Calculated properties

| Compound | Symmetry | System | Method | Remark | Result |
|---|---|---|---|---|---|
| Zr3Si3N8 | R-3m, No. 166 | - | HISS+SOC | without LO-TO splitting | highest zone-center phonon 947 cm⁻¹ |
| Pd2CuIn | P4/mmm, No. 123 | on the lattice of Ag2CuIn | PBEsol | - | density of states within about 0.2 eV of the Fermi level 0.344 states/eV per atom |